Simulation summary

Calculations on Se substituting for O (site 4 of 8) in HfNb2TiO8 in Pm (1 in 16) with DFT-LDA yield a DOS within ~0.4 eV of EF of 0.178 states/eV per atom.